{"compound": "Al solute at the Σ5(310)[001] STGB in fcc Cu", "system": "solute concentration at the boundary of 1 atom/0.81 nm²", "method": "RPBE", "remark": "only its sign in r2SCAN was checked against measurements", "Δ(2γ_int) per solute atom in the Rice-Wang model, solute in the as-cleaved position (negative = embrittling) [eV]": 0.21}
{"compound": "Mn at the coincidence interface of Rh(111) with Ti-terminated TiN(111)", "system": "one solute atom per 1.00 nm², matched at 16:13 surface cells, rotated by 13.9°, TiN strained by -0.4% and -0.4%", "method": "DFT (PBEsol)", "remark": "the same calculation in r2SCAN missed its lab check; an idealized interface, with no sites tried inside the TiN; the conductor would break within itself first", "effect of solute on work of separation, per solute atom, Rice-Wang (positive = cohesion-enhancing, negative = embrittling), Rh-side fracture surface carrying the solute [eV]": -0.03}
{"compound": "C_Si substitutional defect at the coincidence-site interface of tetragonal-phase WSi2(110) and Ti-terminated TiN(111)", "system": "A = 0.71 nm² per solute, coincidence lattice of 4:9 surface meshes, azimuthal rotation 0.2°, TiN strained by 1.2% and 0.4%", "method": "DFT (r2SCAN)", "remark": "this method missed its lab check; an idealized interface, with no sites tried inside the TiN; the conductor would break within itself first", "free-surface minus interface segregation energy per solute atom (Rice-Wang, negative = embrittling), with the solute on the TiN fracture surface [eV]": -0.46, "solute-induced change in the work of separation per unit area, with the solute left on the TiN fracture surface [J/m²]": -0.10}
{"compound": "Ti substituting for Cu at the (211) twin boundary in θ-CuAl2", "system": "one solute atom per 0.74 nm²", "method": "DFT (PBEsol)", "remark": "not checked against measurements; a lower, rearranged form isn't counted", "Rice-Wang embrittlement energy per solute atom, signed negative for embrittlers and positive for cohesion enhancers, solute at its lowest-energy site on either fracture surface [eV]": -0.19}
{"compound": "Cu at a Σ = 7 (321)[-111] symmetric tilt boundary in BCC Mo", "system": "solute concentration at the boundary of 1 atom/0.93 nm²", "method": "DFT (r2SCAN)", "remark": "only its sign was checked against measurements", "Rice-Wang embrittlement energy per solute atom, signed negative for embrittlers and positive for cohesion enhancers, solute at its lowest-energy site on either fracture surface [eV]": -0.29, "change in work of separation per unit area (solute at its most stable site on either fracture surface) [J/m²]": -0.05}
{"compound": "F segregant at the O-terminated Mo(110)/SiO2(0001) coincidence interface (SiO2 as α-quartz)", "system": "A = 1.19 nm² per solute, coincidence lattice of 17:6 surface meshes, azimuthal rotation 4.7°, SiO2 strained by -0.9% and -4.3%", "method": "DFT (PBEsol)", "remark": "the same calculation in r2SCAN missed its lab check; an idealized interface, with no sites tried inside the SiO2; the partner has distorted; the conductor would break within itself first; the fracture surfaces are metastable; the bare oxygen-rich face may have a lower form", "effect of solute on work of separation, per solute atom, Rice-Wang (positive = cohesion-enhancing, negative = embrittling), Mo-side fracture surface carrying the solute [eV]": -1.15}
{"compound": "B at the Σ5 (210)[001] symmetric tilt grain boundary in fcc Rh", "system": "one solute atom per 0.81 nm²", "method": "DFT (PBEsol)", "remark": "only its sign in r2SCAN was checked against measurements", "Δ(2γ_int) per solute atom in the Rice-Wang model, solute in the as-cleaved position (negative = embrittling) [eV]": 0.46}
{"compound": "interfacial Cl in the Rh(111)/two-layer graphene coincidence supercell", "system": "interfacial area of 0.81 nm² per solute, 13:16 surface-cell matching, rotated 13.9°, strains of -1.6% and -1.6% applied to the graphene", "method": "r²SCAN+rVV10", "remark": "the same calculation in r2SCAN missed its lab check; an idealized interface, with no sites tried inside the graphene; the host has moments that may be an artifact", "effect of solute on work of separation, per solute atom, Rice-Wang (positive = cohesion-enhancing, negative = embrittling), Rh-side fracture surface carrying the solute [eV]": -2.12, "change in work of separation per area for cleavage that leaves the solute on rhodium [J/m²]": -0.42}
{"compound": "interstitial F at the Σ3 (112)[1-10] symmetric tilt grain boundary in fluorite CoSi2", "system": "solute concentration at the boundary of 1 atom/1.04 nm²", "method": "DFT (r2SCAN)", "remark": "not checked against measurements; the fracture surfaces are metastable", "Rice-Wang embrittlement energy per solute atom, signed negative for embrittlers and positive for cohesion enhancers, solute at its lowest-energy site on either fracture surface [eV]": -2.41, "change in work of separation per unit area (solute at its most stable site on either fracture surface) [J/m²]": -0.37, "surface binding energy of the solute with respect to an interstitial site in bulk CoSi2, most stable site on either fracture surface, negative for binding [eV]": -4.97}
{"compound": "Mn_Mo at the (112)[1-10] symmetric tilt grain boundary in C11b MoSi2", "system": "solute concentration at the boundary of 1 atom/0.82 nm²", "method": "RPBE", "remark": "not checked against measurements", "Rice-Wang embrittlement energy per solute atom, signed negative for embrittlers and positive for cohesion enhancers, solute at its lowest-energy site on either fracture surface [eV]": -0.66}
{"compound": "Ta segregant at the O-terminated Rh(111)/SiO2(0001) coincidence interface (SiO2 as α-quartz)", "system": "A = 0.81 nm² per solute, coincidence lattice of 13:4 surface meshes, azimuthal rotation 13.9°, SiO2 strained by -1.5% and -1.5%", "method": "DFT (PBEsol)", "remark": "the same calculation in r2SCAN missed its lab check; an idealized interface, with no sites tried inside the SiO2; the fracture surfaces are metastable; the bare oxygen-rich face may have a lower form", "effect of solute on work of separation, per solute atom, Rice-Wang (positive = cohesion-enhancing, negative = embrittling), Rh-side fracture surface carrying the solute [eV]": 1.61}
{"compound": "Mg segregant at the N-terminated Cu(111)/TiN(111) coincidence interface", "system": "A = 0.66 nm² per solute, coincidence lattice of 4:3 surface meshes, azimuthal rotation 30°, TiN strained by -2.4% and -2.4%", "method": "RPBE", "remark": "the same calculation in r2SCAN missed its lab check; an idealized interface, with no sites tried inside the TiN; the two sides sheared, so it depends on the coverage", "effect of solute on work of separation, per solute atom, Rice-Wang (positive = cohesion-enhancing, negative = embrittling), Cu-side fracture surface carrying the solute [eV]": 0.80}
{"compound": "O solute at the Σ5(210)[001] STGB in fcc Ir", "system": "solute concentration at the boundary of 1 atom/0.83 nm²", "method": "DFT (r2SCAN)", "remark": "only its sign was checked against measurements; a lower, rearranged form isn't counted; the fracture surfaces are metastable", "Rice-Wang embrittlement energy per solute atom, signed negative for embrittlers and positive for cohesion enhancers, solute at its lowest-energy site on either fracture surface [eV]": -2.82, "change in work of separation per unit area (solute at its most stable site on either fracture surface) [J/m²]": -0.55}
{"compound": "interstitial C at the metastable form of the coincidence interface of Al3Sc(111) with N-terminated wurtzite AlN(000-1)", "system": "A = 1.16 nm² per solute, coincidence lattice of 4:13 surface meshes, azimuthal rotation 13.9°, AlN strained by 3.2% and 3.2%", "method": "DFT (PBEsol)", "remark": "the same calculation in r2SCAN missed its lab check; an idealized interface, with no sites tried inside the AlN; the clean interface may be only metastable; the conductor would break within itself first; the fracture surfaces are metastable", "free-surface minus interface segregation energy per solute atom (Rice-Wang, negative = embrittling), with the solute on the Al3Sc fracture surface [eV]": 0.08}
{"compound": "C at the coincidence interface of Cu(111) with Ta-terminated WC-type TaN(0001)", "system": "one solute atom per 0.66 nm², matched at 4:3 surface cells, rotated by 30°, TaN strained by -0.6% and -0.6%", "method": "RPBE", "remark": "the same calculation in r2SCAN missed its lab check; an idealized interface, with no sites tried inside the TaN; the two sides sheared, so it depends on the coverage; the conductor would break within itself first", "free-surface minus interface segregation energy per solute atom (Rice-Wang, negative = embrittling), with the solute on the TaN fracture surface [eV]": -0.83}
{"compound": "hcp-Ru STGB (10-11)[1-210] with Ge solute", "system": "solute concentration at the boundary of 1 atom/0.66 nm²", "method": "DFT (r2SCAN)", "remark": "only its sign was checked against measurements", "Δ(2γ_int) per solute atom in the Rice-Wang model, solute in the as-cleaved position (negative = embrittling) [eV]": -1.27, "ΔW_sep (solute at its as-cleaved surface site) [J/m²]": -0.31}
{"compound": "Si in place of Ni at the Σ = 9 (221) symmetric tilt grain boundary (tilt axis [1-10]) in CsCl-type NiAl", "system": "solute concentration at the boundary of 1 atom/0.74 nm²", "method": "RPBE", "remark": "not checked against measurements; the cut leaves faces that lie above the crystal's plain ones", "Rice-Wang embrittlement energy per solute atom, signed negative for embrittlers and positive for cohesion enhancers, solute at its lowest-energy site on either fracture surface [eV]": -0.96}
{"compound": "interstitial O at the coincidence interface of Si-terminated CoSi2(111) with Ti(0001)", "system": "one solute atom per 0.86 nm², matched at 7:12 surface cells, rotated by 10.9°, Ti strained by -2.2% and -2.2%", "method": "RPBE", "remark": "the same calculation in r2SCAN missed its lab check; an idealized interface, with no sites tried inside the Ti; the partner has distorted; the fracture surfaces are metastable; the interface was relaxed in a higher electronic state; the conductor would break within itself first", "effect of solute on work of separation, per solute atom, Rice-Wang (positive = cohesion-enhancing, negative = embrittling), Ti-side fracture surface carrying the solute [eV]": -0.62}
{"compound": "substitutional S on Si sites at the (131) twin boundary of C54-TiSi2", "system": "area per solute 0.73 nm², axis convention a < b < c", "method": "DFT (PBEsol)", "remark": "not checked against measurements", "Δ(2γ_int) per solute atom in the Rice-Wang model, solute in the as-cleaved position (negative = embrittling) [eV]": -0.97}
{"compound": "aluminum at the coincidence-lattice interface of rhodium (111) with the (0001) face of β-phase Si3N4", "system": "A = 1.56 nm² per solute, coincidence lattice of 25:3 surface meshes, azimuthal rotation 30°, Si3N4 strained by 2% and 2%", "method": "RPBE", "remark": "the same calculation in r2SCAN missed its lab check; an idealized interface, with no sites tried inside the Si3N4; includes a transfer of charge that parted faces wouldn't have", "free-surface minus interface segregation energy per solute atom (Rice-Wang, negative = embrittling), with the solute on the Si3N4 fracture surface [eV]": 2.38}
{"compound": "interstitial N at the (103)[010] symmetric tilt grain boundary in C11b WSi2", "system": "solute concentration at the boundary of 1 atom/1.00 nm²", "method": "DFT (r2SCAN)", "remark": "not checked against measurements", "Rice-Wang embrittlement energy per solute atom, signed negative for embrittlers and positive for cohesion enhancers, solute at its lowest-energy site on either fracture surface [eV]": -3.05, "change in work of separation per unit area (solute at its most stable site on either fracture surface) [J/m²]": -0.49, "surface binding energy of the solute with respect to an interstitial site in bulk WSi2, most stable site on either fracture surface, negative for binding [eV]": -4.56}
{"compound": "S substituting for Si at the coincidence interface of Si-terminated NiSi2(111) with Ti-terminated TiN(111)", "system": "A = 0.88 nm² per solute, coincidence lattice of 7:12 surface meshes, azimuthal rotation 10.9°, TiN strained by -2.8% and -2.8%", "method": "RPBE", "remark": "the same calculation in r2SCAN missed its lab check; an idealized interface, with no sites tried inside the TiN; the conductor would break within itself first", "free-surface minus interface segregation energy per solute atom (Rice-Wang, negative = embrittling), with the solute on the NiSi2 fracture surface [eV]": -0.11}
{"compound": "O at the coincidence boundary between Ru (0001) and WC-prototype TaN (0001) terminated by Ta", "system": "A = 1.01 nm² per solute, coincidence lattice of 16:13 surface meshes, azimuthal rotation 13.9°, TaN strained by 2.2% and 2.2%", "method": "RPBE", "remark": "the same calculation in r2SCAN missed its lab check; an idealized interface, with no sites tried inside the TaN; the conductor would break within itself first", "effect of solute on work of separation, per solute atom, Rice-Wang (positive = cohesion-enhancing, negative = embrittling), Ru-side fracture surface carrying the solute [eV]": -0.66}
{"compound": "Si substituting for Cu at the coincidence interface of Al-terminated θ-CuAl2(001) with TiN(001)", "system": "A = 0.72 nm² per solute, coincidence lattice of 1:4 surface meshes, azimuthal rotation 0°, TiN strained by 0.3% and 0.3%", "method": "DFT (PBEsol)", "remark": "the same calculation in r2SCAN missed its lab check; an idealized interface, with no sites tried inside the TiN", "free-surface minus interface segregation energy per solute atom (Rice-Wang, negative = embrittling), with the solute on the CuAl2 fracture surface [eV]": -0.34}